[HSE] Bi1 Cl6 V1 [No. 148], uniaxially strained by +1% along [0001]: maximum atom-resolved spin moment = 1.879 Bohr magnetons
[r²SCAN] Br10 Cs1 P2 Rb3 [No. 25]: hole effective mass m_h* harmonically averaged over directions = 1.823 m₀
[r²SCAN] Cu7 O12 Sr1 [No. 204]: N(E) within ~0.4 eV of E_F = 0.466 states/eV per atom
[optB86b-vdW] NaCl-type strontium monoxide, (110) in-plane biaxial strain of +3%: hole effective mass m_h* harmonically averaged over directions = 0.904 m₀
[vdW-DF-cx] Fe2 O4 Sr1 [No. 74]: maximum atom-resolved spin moment = 3.682 Bohr magnetons
[SevenNet-l3i5+D3(BJ) (machine-learned potential)] Pb2ZrSnO6 [Pmm2], +1% biaxial strain in the (001) plane: mean atomic volume = 14.6 Å³/atom
[PBEsol+SOC] Mo1 Si2 Ti2 [No. 127]: N(E) within ~0.2 eV of E_F = 0.422 states/eV per atom
[r²SCAN] CaGdPTe [R3m]: Debye temperature from elastic constants = 295.8 K
[r²SCAN] Hg2 S7 Zn5 [No. 119], (001) in-plane biaxial strain of -2%: mean atomic volume = 20.9 Å³/atom
[TPSS] Al3 Cu2 Ni1 Sc3 [No. 189]: N(E) within ~0.2 eV of E_F = 0.584 states/eV per atom
[HSE] Ga5Al3Sb6As2 [Cm]: calculated energy gap = 1.17 eV
[r2SCANh] C4 Mn1 N1 O5 [No. 15]: calculated energy gap = 3.22 eV
[SCAN] chalcopyrite MgSiAs2 [I-42d], -4.5% biaxial strain in the (100) plane, other dimensions held: threshold energy for strong absorption (10 per micrometer) = 2.836 eV, reflectance R at λ = 589 nm = 29.60 %, index of refraction at 589 nm = 3.387, Im(ñ) at 589 nm = 0.006, index of refraction at 193 nm = 1.760, Im(ñ) at 193 nm = 2.512
[r2SCAN+D3(BJ)] Pt1 S6 Zr2 [No. 164]: hole effective mass m_h* harmonically averaged over directions = 1.082 m₀, arithmetic mean of the Voigt and Reuss shear moduli = 30.14 GPa, Young's modulus (Voigt–Reuss–Hill average) = 73.43 GPa, elastic constant C11 = 163.8 GPa, elastic constant C12 = 36.88 GPa
[SevenNet-l3i5 (machine-learned potential)] AsRhF6 [R-3]: formation energy from the elements = -1.76 eV per atom
[GGA-PBEsol] Ca1 F6 Mn1 [No. 149] (remark: doubtful: the differences between the cells may be largely numerical noise or rounding): element-resolved orbital moment for the most magnetic element = -0.024 Bohr magnetons